{"compound": "Sr₃CoPtO₆", "space_group": "R3̄c, No. 167", "method": "r2SCAN", "largest spin moment on one atom [μB]": 2.610}
{"compound": "spinel CoFe₂O₄", "space_group": "Fd3̄m, No. 227", "system": "under an applied pressure of 6 GPa", "method": "PBEsol", "largest spin moment on one atom [μB]": 2.170}